Simulation summary

formula	space group	functional	formation energy [eV atom⁻¹]
orthorhombic Hf8C5N	C222	DFT-PBE	-1.0